A C-on-N substitution in tetragonal Zr$_{4}$ScN$_{4}$ [No. 87] (1/16 substitution) was studied in SevenNet-l3i5 (machine-learned potential), where its substitutional energy equals 1.62 eV.
Within DFT-PBEsol, a Pd-on-Nb substitution in cubic IrNb$_{3}$ [No. 223] (1/24 substitution) (remark: doubtful) is found to have a substitutional energy of 0.42 eV.
Within DFT-r2SCAN, a Pt-on-Au substitution in hexagonal CuAuBa [No. 187] (1/8 substitution) (remark: doubtful) is found to have a substitutional energy of -0.27 eV.
A Mo-on-Zr substitution in tetragonal ZrS [No. 109] (1/18 substitution) was studied in DFT-r2SCAN, where its substitutional energy equals 3.56 eV.